compound, system, method, nearest-neighbor S-Rh distance (shortest) [angstrom], Bader charge on the sulfur solute [e], additional expansion perpendicular to the boundary plane vs. the clean boundary [angstrom]
S at the Σ5 [001] symmetric tilt grain boundary with (310) boundary plane in fcc Rh, "interstitially segregated, 1.09 solute atoms per square nanometre", DFT (r2SCAN), 2.25, -0.35, 0.11